[DLPNO-CCSD(T)/CBS//B3LYP-D4 plus ωB97M-V/SMD solvation] aqueous reaction CH3C(O)OOH + H15FOSi10 (SMILES O[Si]1(F)[SiH]2[SiH2][SiH]3[SiH2][SiH]([SiH2]2)[SiH2][SiH]1[SiH2]3) → CH3COOH + H15FO2Si10 (SMILES O[Si]1(F)O[SiH]2[SiH2][SiH]3[SiH2][SiH]([SiH2]2)[SiH2][SiH]1[SiH2]3), solutes in molecular (undissociated) form, 1 M in pure water, implicit solvation only (remark: checked against only a few measurements): Gibbs free energy change for the reaction at 25 °C = -524.7 kJ mol⁻¹